Calculated properties

We ran DFT (r2SCAN) on orthorhombic AgNaCl2 [#59] and found that its orientationally averaged electronic relative permittivity ε_r,∞ is 3.329 and its directionally averaged long-wavelength refractive index is 1.825.
Experimentally, bulk C (diamond, Fd-3m) has a band gap of 5.4 eV (300 K). When the (110) face of diamond (carbon) (8.8 Å film, hydrogen-capped) is calculated with non-SCC DFTB+LJ (tight binding), the calculated E_g is 8.20 eV.
We ran DFT (r2SCAN) on tetragonal Ru2LaP2 [#139] and found that its density of states within about 0.2 eV of the Fermi energy is 0.501 states/eV per atom.
We ran PBEsol+D3(BJ)+U on rhombohedral ZnHgSSe(11-20) [#160] (6.2 Å film) (remark: doubtful: it includes the strain energy of another functional's geometry) and found that its E_surf is 0.55 J/m2.
We ran DFT (PBEsol) on trigonal AlIn2Sb3(11-20) [#156] (9.1 Å film) and found that its IP is 4.71 eV.
We ran PET-MAD-S 1.6 (machine-learned potential) on orthorhombic Ga3AsBi2(010) [#44] (6.5 Å film) and found that its E_surf is 0.40 J/m2.
We ran PBE+D3 on an indium atom occupying a silicon lattice site (site 2 of 2) in monoclinic ordered Sn0.25Si0.75O2 [#5] (1 in 6) and found that its calculated widest band gap in the vicinity of the Fermi level is 3.216 eV and its calculated energy gap between occupied and unoccupied states is 0.000 eV.
When orthorhombic TiHf2WO8 [#21] is calculated with MACE-MPA-0 (machine-learned potential), the S-wave velocity of the polycrystalline material is 2.458 km/s and the Debye temperature Θ_D from the average sound velocity is 346.1 K.
When a gallium atom occupying a titanium lattice site (site 3 of 3) in tetragonal Ti3SrBa2O9 [#99] (1 in 6) is calculated with DFT (PBE), the lattice parameter a is 3.971 angstrom, the c-axis lattice parameter is 12.32 angstrom, the average nearest-neighbor distance at the 5-coordinate dopant site is 2.007 angstrom and the relative variation of the volume per atom is -0.319 %.
We ran DFT (PBE) on delafossite copper indium oxide(11-20) [#166] (6.7 Å film) and found that its CBM depth below vacuum is 4.45 eV.
When orthorhombic AlInScY2N5 [#44] is calculated with DFT (r2SCAN), the hole conductivity effective mass (directional harmonic mean) is 0.476 m_e.
When rhombohedral KO3Br(11-20) [#160] (14.8 Å film) is calculated with DFT (PBEsol), the CBM depth below vacuum is 2.59 eV.
When a nitrogen atom occupying an oxygen lattice site (6-fold site) in monoclinic CoIn2Na3O6 [#12] (16.7% N) is calculated with PBEsol+U, the calculated energy gap between occupied and unoccupied states is 0.178 eV.
When a neutral selenium monovacancy (site 3 of 4) in monoclinic ordered Ta0.25Nb0.75Se2 [#10] (24-atom cell) is calculated with DFT (r2SCAN), the density of states within about 0.4 eV of the Fermi energy is 0.591 states/eV per atom.
We ran DFT (PBE) on orthorhombic NbTaY2O8 [#21] and found that its calculated density is 5.360 g/cm³, its mean NN distance is 2.025 angstrom, its lattice parameter a is 5.686 angstrom, its unit-cell edge length b is 11.11 angstrom, its c-axis lattice parameter is 5.685 angstrom and its mean nearest-neighbour (NN) distance of niobium for a coordination number of 6 is 2.011 angstrom.
We ran DFT (PBEsol) on CsRbPt3S4 [Fmm2] and found that its orientationally averaged electronic relative permittivity ε_r,∞ is 6.336 and its directionally averaged long-wavelength refractive index is 2.517.